DFT results

* gaseous SnH3Br, name: bromotrihydridotin: ωB97X-D3(BJ) ZPE 0.587 eV, smallest harmonic wavenumber 274 cm⁻¹, largest harmonic wavenumber 2018 cm⁻¹
* rutile-phase TiO$_2$ containing 2 La in place of Ti and 1 vacant O site per 16 formula units, lowest-energy ordering found, stress-free lattice, symmetry P1, ideal rutile axes chosen so that a ≤ b, single domain, mechanically clamped response at 0 K: LDA (remark: the same calculation in r2SCAN+rVV10 missed its lab check; the rutile cell is partly reconstructed; the rutile cell can't hold a distortion that may lower it; the cell is polar, so this may be a frozen ferroelectric's response; undoped rutile TiO2 comes out much too soft) minimum eigenvalue of the total (electronic + ionic) dielectric tensor 49.8, intermediate principal static dielectric constant 69.4, static dielectric constant κ along the highest-permittivity principal axis 100
* B + Ge system (two neutral atoms in free space), zero of energy at infinitely separated atoms, lowest electronic state obtained: scalar-relativistic PBE0 (remark: not checked against measurements) pair potential V(r) at r = 0.1 Å 11157.3 eV, pair potential V(r) at r = 0.125 Å 7734.0 eV, pair potential V(r) at r = 0.15 Å 5590.2 eV, pair potential V(r) at r = 0.2 Å 3171.7 eV, pair potential V(r) at r = 0.25 Å 1966.7 eV, pair potential V(r) at r = 0.3 Å 1313.5 eV
* CH$_2$CH on Al-terminated gamma-TiAl(110): RPBE//rev-vdW-DF2 (remark: the same calculation in rev-vdW-DF2 missed its lab check) ΔE$_{form}$ (ref. CH$_4$(g) and H$_2$(g)) 2.66 eV
* molybdenum (Mo) in Im-3m, free-standing (100) nanofilm (thickness 3 nm), at 300 K, for charge transport in the [011] direction in a slab of 19 atomic planes: PBEsol + non-self-consistent spin-orbit coupling on rescaled r2SCAN geometries (remark: not checked against measurements) ballistic conductance per unit width at E − E$_F$ = -0.2 eV 32.7 G₀/nm, ballistic conductance per unit width at E − E$_F$ = -0.1 eV 29.1 G₀/nm, ballistic conductance per unit width at E − E$_F$ = +0.1 eV 32.0 G₀/nm, ballistic conductance per unit width at E − E$_F$ = +0.2 eV 35.6 G₀/nm
* (101) surface of α-cristobalite SiO$_2$ with a single-silanol density of 4.9 nm⁻², N atom (in C2H7AlN; bonded to 2 H and Al; accepting an H bond from O) of the adsorbed product of the step O-AlEt2* + NH3 → O-AlEt(NH2)* + C2H6 (earlier: AlEt3 monomer binds at O-H and loses Et as C2H6), adsorbate coverage of 0.61 per nm²: HSE06 ΔSCF on r2SCAN+rVV10 geometries (remark: not checked against measurements; the product may have lower forms) nitrogen 1s core-electron binding energy shift (ΔCEBE) from N bonded to 3 H in gaseous NH$_3$ -1.62 eV
* gas-phase dissociative ionization e⁻ + MoCp2F2 → MoCpF2 + Cp⁺ + 2 e⁻: B2GP-PLYP-D3(BJ)//ωB97X-D3(BJ) (remark: not checked against measurements; a ground state's spin is unsure) E$_{th}$ (thermochemical, 0 K) 11.11 eV
* amorphous HfO2 with 6.7 F per nm², reaction Hf(NMe2)3* + F* + HNMe2(g) → Hf(NMe2)4* + HF(g) at a top Hf atom (originally bonded to 5 F and 1 O), 1.19 nm² cell: r2SCAN+rVV10 (remark: not checked against measurements; a state may be metastable; one patch of a glass that a learned potential made; the surface is metastable, as it has a lower form) energy change on ligand uptake 2.38 eV
* a-Si$_3$N$_4$ with 4.3 NH$_2$/nm² and 4.3 NH/nm², reaction N-H* + Ru(cymene)(chd) → N-Ru(cymene)(chd·H)* (Ru(cymene)(chd) = (1,3-cyclohexadiene)(p-cymene)ruthenium) at a full inhibitor layer of acetylacetone (enol) (bound by Hacac + NH2* → C5H7O2* + NH3; 3.4 per nm²), less one molecule per cell,, 1.16 nm² surface unit cell: rev-vdW-DF2//r2SCAN+rVV10 (remark: not checked against measurements; a spectator ligand has slipped on or left its metal; its edge-sharing tetrahedra may be unusually reactive; one patch of a glass that a learned potential made; other bonds change too; the slab has a lower form) E(adsorbed products) − E(separated reactants) 0.95 eV
* amorphous InGaZnO4 (cooled at 270 K/ps), O atom (neighbours In at 2.06 Å (which has 5 O), In at 2.06 Å (5 O), In at 2.10 Å (5 O); 3.3 Å from the defect) at an O vacancy (charge 0; the missing O was bonded to 2 In and 1 Ga; nearest metals Ga at 1.6 Å, In at 1.7 Å, In at 2.5 Å, In at 3.5 Å and In at 3.5 Å), 1 eV broadening, energy scale calibrated to ZnO's measured peak: r2SCAN with a full core hole (remark: such values missed their lab check; a learned potential made the glass) O K-edge XANES onset energy at σ = 0.25 Mb 531.26 eV, O K-edge XAS intensity-weighted average energy (IWAE, 528–548 eV) 538.66 eV, E$_{peak}$ (O K-edge XAS, peak 1 of 3) 532.5 eV, position of the 2nd of 3 oxygen K-edge absorption peaks 536.5 eV, photon energy at the 3rd of 3 O K-edge absorption maxima 544.6 eV
* isolated slab with 6 metal-atom layers built from bulk ferroelectric Pca21 ZrO$_2$ in the (010) orientation, polar axis: c, adsorbed H$_2$O: 3 per face, cell area: 27 Å²: r2SCAN+rVV10 (remark: not checked against measurements) energy with respect to the bulk monoclinic (P21/c) phase and isolated H$_2$O at 0 K -115.8 meV per cation, energy of the uncleaved crystal above the bulk monoclinic phase (space group P21/c) 34.8 meV per cation
* YAG (yttrium aluminium garnet) in Ia-3d, Ga-for-Y substitution (Ga$_\text{Y}$): HSE (remark: a charge may not be stable) maximum stable charge state 3 e
* amorphous In-Zn oxide (In:Zn = 1:5), Zn atom (bonded to 4 O; 3.53 Å from the defect) at an O vacancy holding two H (charge 0; as two H on metals; the missing O was bonded to 1 In and 3 Zn; nearest metals Zn at 2.0 Å, Zn at 2.1 Å, In at 2.4 Å, Zn at 2.6 Å and Zn at 2.6 Å): HSE06 on r2SCAN geometries (remark: such values missed their lab check; a learned potential made the glass) ⁶⁷Zn quadrupolar coupling constant C_Q 13.5 MHz
* the gas-phase reaction Si(OMe)3(OPh) → Si(OMe)3 + OPh: a collision-limit estimate on PBE0-D3(BJ) (remark: not checked against measurements) log10(k∞,max/s⁻¹) at 200 °C -27.0, log10(k∞,max/s⁻¹) at 300 °C -18.8, log10(k∞,max/s⁻¹) at 400 °C -13.0
* interstitial H near the interface of Al2O3 on As-terminated In0.5Ga0.5As(001), 1.2 Å into the In0.5Ga0.5As from interface 2, the lower As-terminated (001) face of In0.5Ga0.5As against Al2O3, bonded to 1 As at charge +1, bonded to 1 As at charge -1: HSE (remark: one site in one model; one charge is only metastable; includes a wider rearrangement of the stack; this method missed its lab check; includes rebonding) configuration coordinate displacement ΔQ for the +1/-1 transition 16.4 amu^½ Å
* Ga-Zn-O in the amorphous phase (Ga:Zn at. ratio 5:1), Ga atom (with a share of the trapped electrons; neighbours O at 1.84, 1.87 and 1.87 Å; nearest metal Ga at 2.44 Å; 1.49 Å from the defect) at an O vacancy (charge 0; the missing O was bonded to 3 Ga; nearest metals Ga at 1.5 Å, Ga at 1.6 Å, Ga at 2.2 Å, Ga at 3.4 Å and Ga at 3.7 Å): r²SCAN (remark: a learned potential made the glass) defect-induced increase in the s-electron population of the atom's sphere 0.05
* cubic Laves phase Al$_2$Sr, r²SCAN geometry: GGA-PBEsol specific Sharvin conductance, (001) plane 0.598 ×10¹⁵ S/m², specific Sharvin conductance, (110) plane 0.576 ×10¹⁵ S/m², specific Sharvin conductance, (111) plane 0.559 ×10¹⁵ S/m²
* perovskite BaTiO$_3$:Ca (4 Ca_Ba per 8 f.u.), orthorhombic Pmm2, single special quasirandom structure, stress-free, pseudocubic axes a ≤ b ≤ c: PBEsol on r2SCAN+rVV10 geometries (remark: this method missed its lab check) high-frequency dielectric constant along a 6.04, high-frequency relative permittivity ε$_∞$ in the b direction 6.04, ε$_∞$ along c 5.28
* a single Pt adatom on W(110): transition-state theory on r2SCAN+rVV10 (remark: this method missed its lab check on barriers) hopping rate per path in the easiest direction at 25 °C 7.8 s⁻¹, hopping rate per path in the easiest direction at 100 °C 1200 s⁻¹, hopping rate per path in the easiest direction at 250 °C 400000 s⁻¹, hopping rate per path in the easiest direction at 400 °C 9.7e+06 s⁻¹
* GaN(0001) slab with a mixed top termination of 75% Ga–OH and 25% Ga–H$_2$O, surface Ga atom (bonded to O and 3 N; 1.8 Å below the surface's top heavy atom; one of 12 alike): HSE06 ΔSCF on r2SCAN+rVV10 geometries (remark: its lab check passed, but had no case like this; the slab has an unscreened polarization field; the surface is metastable, as it has a lower form; the slab's own field lowers the top's lines by roughly 0.2 eV against the substrate's) gallium 2p3/2 core-electron binding energy shift (ΔCEBE) from the same level in the substrate -0.06 eV
* Ge(100)-(2×1) with every dimer capped by one OH and one H, the OH groups aligned on one side of the row, N atom (in C6H18HfN3; bonded to 2 C and Hf; one of 3 alike) of the adsorbed product of the step O-H* + Hf(NMe2)4 → O-Hf(NMe2)3* + HNMe2, adsorbate coverage of 0.78 per nm²: PBEsol ΔSCF on r2SCAN+rVV10 geometries (remark: not checked against measurements; the product may have lower forms) N 1s XPS peak shift in binding energy, with N bonded to 2 C and one Hf in vapor-phase Hf(NMe2)4 set to zero -0.42 eV
* carbon (C) in Fd-3m, Co interstitial defect (Co$_\text{i}$), in the energetically most favorable arrangement on its migration route: GGA-PBEsol (remark: a rival form or path lies close; the same calculation in r2SCAN missed its lab check) relaxation volume for q = +1, E$_F$ at the VBM 14.3 Å^3, defect relaxation volume in charge state +1 at E$_F$ = E$_{CBM}$ 15.1 Å^3
* aluminium arsenide (AlAs), O–H defect pair (O$_\text{As}$–H$_\text{i}$), charge 0, Cs symmetry, atom: the defect's H, with 2 Al as neighbours: r²SCAN (remark: further local modes may be missing) largest principal self-force constant with all other atoms frozen 9.54 eV/Å², on-site force constant along the intermediate principal axis (all other atoms fixed) 1.97 eV/Å², on-site force constant along the softest direction (all other atoms fixed) 1.37 eV/Å², H − D isotopic difference in harmonic zero-point vibrational energy (ZPVE) 53 meV
* the reaction Ni(tmeda)Cl2* + Al(CH3)2* → Ni(tmeda)Cl* + Al(CH3)2Cl* on Al/Ni-terminated NiAl(110), tmeda: tetramethylethylenediamine: r2SCAN+rVV10//rev-vdW-DF2 (remark: this method puts whole depositions too far uphill) reaction energy at infinite separation of the adsorbed species -0.75 eV
* Gd-doped antipolar orthorhombic Pbca Hf$_{0.5}$Zr$_{0.5}$O$_2$ with 6.25% Gd on the cation sites and 1.56% charge-compensating O vacancies on the O sites, in-plane lattice fixed to the polar phase's (111) plane at -3% biaxial strain, most stable orientation of this phase, one Hf$_{15}$Zr$_{15}$Gd$_2$O$_{63}$ special quasirandom structure: r²SCAN (remark: not checked against measurements) shortest pseudocubic lattice parameter 4.993 Å, intermediate edge length of the pseudocubic cell 5.058 Å, longest pseudocubic lattice constant 5.213 Å
* wurtzite BeO in P63mc, N on O's site, charge -1, no free-carrier scattering, 1e20 defects/cm³: HSE06 (partly with r2SCAN force constants) + T-matrix and Boltzmann transport (remark: the same calculation in r2SCAN missed its lab check on dopants that give free carriers; the defect's scattering is probably a little low; the change in the bonds probably reaches beyond the atoms calculated) κ$_L$ (⊥ c, 300 K) 327 W/(m K), κ$_L$ ∥ c at 300 K 322 W/(m K)
* tungsten monocarbide (WC) in P-6m2, oxygen trapped by the tungsten vacancy, O next to 5 W and 1 C, host C displaced off the lattice sites, including the vacancy's formation, O taken from O2 gas, removed W referred to the pure element: r²SCAN (remark: not checked against measurements) solution energy without ZPE correction 4.16 eV, solution energy E$_{sol}$ including zero-point energy 4.19 eV
* amorphous multicomponent oxide with In, Ga and Zn cations in a mole ratio of 2:1:2, O atom (neighbours Zn at 1.97 Å (which has 4 O), In at 2.13 Å (6 O), Zn at 2.13 Å (4 O), In at 2.15 Å (5 O); 2.89 Å from the defect) at an O vacancy (charge +2; the missing O was bonded to 2 Ga and 1 Zn; nearest metals Zn at 2.1 Å, Ga at 2.3 Å, Ga at 2.8 Å, Zn at 3.1 Å and In at 3.1 Å), 1 eV smearing, energy calibration from the experimental ZnO peak position: LAK with a full core hole on r2SCAN geometries (remark: such values missed their lab check; a learned potential made the glass) O K-edge XANES onset energy at σ = 0.25 Mb 531.63 eV, O K-edge XAS intensity-weighted average energy (IWAE, 528–548 eV) 538.41 eV, E$_{peak}$ (O K-edge XAS, peak 1 of 2) 533.9 eV, position of the 2nd of 2 oxygen K-edge absorption peaks 537.9 eV
* vacancy-compensated Gd-doped Pca2₁ HfO$_2$, Gd on 6.25% of cation sites and vacancies on 1.56% of O sites, (111) film, +3% biaxial strain, one Hf$_{30}$Gd$_2$O$_{63}$ SQS: r²SCAN (remark: not checked against measurements) mean static dielectric constant at fixed strain 29.7, out-of-plane static dielectric constant at fixed strain 26.8, mean optical dielectric constant 4.62, clamped static relative permittivity along a (long axis) 20.7, ε$_b$ at fixed strain (static) 30.8, ε$_{cc}$(0) at fixed strain, c being the polar axis 37.6
* Al$_2$O$_3$/GaN(0001) stack, N atom (bonded to 3 Ga at 1.91 to 2.00 Å and 1 Al at 1.92 Å; 2.4 Å from the defect's centre; 0.7 Å into the GaN from the interface at the N face (000-1) of GaN) at interstitial H (charge -1; 2.2 Å into the GaN from the interface at the N face (000-1) of GaN) in a stack: HSE06 ΔSCF (remark: atoms' shifts narrowly missed their lab check; one small model of the interface; the glass has partly ordered) N 1s chemical shift relative to the same atom in the absence of the defect -0.85 eV
* Ag substituting for one Rh atom at a depth of 5.2 Å in Rh(110): r2SCAN+rVV10 on rescaled rev-vdW-DF2 geometries (remark: the same calculation in rev-vdW-DF2 missed its lab check on pure metals) E$_f$(Ag_Rh) with respect to solid Ag and Rh 1.10 eV
* In-Ga-O in the amorphous phase (In:Ga at. ratio 3:1), O atom (neighbours In at 2.04 Å (which has 4 O), In at 2.11 Å (6 O), In at 2.15 Å (5 O); 3.33 Å from the defect) at an O vacancy (charge +1; the missing O was bonded to 4 In; nearest metals In at 2.0 Å, In at 2.3 Å, In at 2.6 Å, In at 3.4 Å and In at 3.9 Å): r²SCAN (remark: a learned potential made the glass; it may ionize in a larger cell; this form is never the stable one in HSE06) s-projected atomic spin population (PAW sphere) 0.004 electrons, α minus β p-electron population in the atom's PAW sphere 0.049 electrons